{"formula": "ZnInGaO4", "sg": "R3m, rhombohedral", "case": "W_In defect, orientationally averaged, ordered configuration, +3 charge state, without scattering by free carriers", "xc": "HSE06 (partly with r2SCAN force constants) + T-matrix and Boltzmann transport", "remark": "the same calculation in r2SCAN missed its lab check on dopants that give free carriers; the defect's scattering is probably a little low; the change in the bonds probably reaches beyond the atoms calculated; the real, disordered material conducts heat much less well", "defect concentration n_d that lowers κ_L by 50% at room temperature [per cm³]": 2e+20}